Computed values

At the harmonic transition-state theory on rev-vdW-DF2 level, RuOF* dissociation to RuO* + F* on O/Ru(0001) with 7.9 O atoms/nm² (slab cell with a surface area of 1.02 nm²) (remark: this method missed its lab check on clean surfaces' barriers; the barrier may be too high, as the path starts above the reactants' lowest state) shows a log10 of the forward rate constant in s⁻¹ (200 °C) of -0.3, a log10 of the forward rate constant in s⁻¹ (300 °C) of 2.1, a log10 of the forward rate constant in s⁻¹ (400 °C) of 3.7 and a log10 of the backward rate constant in s⁻¹ (300 °C, per site at unit coverages) of 10.1. According to r²SCAN, a substitutional sulfur impurity at the tantalum site in WC-type TaN (remark: not checked against measurements) has a relaxation volume of 2.3 Å³, a slope of the formation energy with tensile biaxial strain in the (001) plane of -105 meV/% and a slope of the formation energy with tensile strain under uniaxial stress along [100] of -37 meV/%.